Crystal	Symmetry	Theory	Remark	Result
Ba₂NiCuAs₂	P6̄m2	optB86b-vdW	doubtful: it includes the strain energy of another functional's geometry	formation enthalpy -0.79 eV atom⁻¹
SiWCN	P3m1	GGA-PBEsol	-	lowest optical phonon frequency at Γ (imaginary shown as negative) 161.7 cm⁻¹
Rh₂ZnAl	Fm3̄m	r²SCAN	-	density of electronic states g(E) within roughly 0.2 eV on either side of the Fermi level 0.265 states/eV per atom; average band velocity magnitude at E_F 8.209 10⁵ m/s
ordered HgAs₁.₅P₀.₅	Pc	HISS	-	m_e* 0.20 m0